Formula & Space group & Method & Result \\
\hline
Zn₁₂Sb₂S₁₅ & Cm & HSE06 & calculated Eg^dir 2.43 eV; calculated band gap with SOC 2.20 eV \\
BeOHF & P2₁2₁2₁ & r2SCAN+rVV10 & average volume per atom 7.9 A^3/atom \\
PtK₃H₆ & P3̄m1 & PBEsol & average volume per atom 20.0 A^3/atom \\
HfSrN₂ & P4/nmm & HSE06 & calculated Eg^dir 2.60 eV; calculated band gap with SOC 2.52 eV \\